ωB97M-V//ωB97X-D3(BJ) run on gaseous GeCl(NMe2)2, name: chlorobis(dimethylamido)germanium (remark: not checked against measurements) finished: ionization energy (adiabatic) = 6.44 eV, EA (vertical) = 1.65 eV, EA (adiabatic) = 2.49 eV, VDE (anion) = 2.90 eV
ωB97M-V//ωB97X-D3(BJ) run on gaseous TaPhF3, name: trifluoro(phenyl)tantalum (remark: not checked against measurements) finished: ionization energy (adiabatic) = 6.60 eV